Q: What does DFT (r2SCAN) give for MgAl3GeN5 [Pmn21]?
A: The theoretical VBM–CBM gap is 4.2 eV.